Task: estimate the DFT-HSE06 result for the AlGaAsSb (010) surface (#8) (13.3 Å film).
Answer: calculated VBM–CBM gap 0.0 eV

Task: estimate the DFT-HSE06 result for the In2ScY2 (101) surface (#127) (7.6 Å film).
Answer: calculated VBM–CBM gap 0.0 eV

Q: What does HLE16 give for the AlPt2Hf2Sb (110) surface (#122) (4.4 Å film)?
A: The calculated VBM–CBM gap is 0.0 eV.

Task: estimate the rSCAN result for BaSrCrNbO6 (F-43m) (remark: not the ground state).
Answer: calculated VBM–CBM gap 1.7 eV

Q: What does DFT-r2SCAN give for the YLa2Mg (100) surface (#12) (5.2 Å film)?
A: The calculated VBM–CBM gap is 0.0 eV.

Q: What does optB88-vdW give for Ir4LaGe6 (#121)?
A: The calculated VBM–CBM gap is 0.0 eV.

Q: What does r²SCAN0 give for PtCs2Cl2Br2 (#25)?
A: The calculated VBM–CBM gap is 4.3 eV.

Q: What does DFT-HSE06 give for the NiMoB2 (010) surface (#11) (9.1 Å film)?
A: The calculated VBM–CBM gap is 0.0 eV.

Q: What does DFT-r2SCAN give for a (100)-oriented slab of MgBaAsF (about 11 Å thick (on the ordered crystal's own axes), with P for the outermost As)?
A: The calculated VBM–CBM gap is 1.8 eV.

Task: estimate the HSE06@PBE result for wolframite InTaO4 (P2/c).
Answer: calculated VBM–CBM gap 5.5 eV

Q: What does DFT-HSE06 give for Ca4CuNi3Si8 (C2/m)?
A: The calculated VBM–CBM gap is 0.0 eV.

Task: estimate the PBEsol+DMFT result for the FeMnLaSi2 (100) surface (#119) (4.0 Å film).
Answer: calculated VBM–CBM gap 0.0 eV